Compound & Space group & Method & Result \\
\hline
Cs$_2$WOF$_5$ & I4mm & r2SCAN+U & Weiss temperature -0.28 K \\
Au$_3$Si & Pmmn & DFT-r2SCAN & avg. Bader vol. (Au) 19.5 Å³; avg. Bader vol. (Si) 12.1 Å³ \\